First-principles data

1. ordered GeSe0.75S0.25 (Pmn21), Ga substitutional on Ge (Ga_Ge): the study of a defect (r2SCAN, along one configuration coordinate) width of the acceptor-related luminescence band at room temperature 0.15 eV